Computed values

formula & symmetry & case & functional & remark & result \\
\hline
trigonal ordered WS1.75Te0.25 & P3m1, no. 156 & Mo-for-W substitution (site 4 of 4), site fraction 1/12 & PBE+D3(BJ) & - & substitution energy -0.20 eV \\
ZrAsBr & - & O-for-Br substitution in a sheet, site fraction 1/12 & LDA & doubtful & work function 5.08 eV \\